First-principles data

[BLYP] VCo₆Ge in P4/mmm, #123, -1.5% biaxial strain in the (001) plane: net moment = 0.58 μB per atom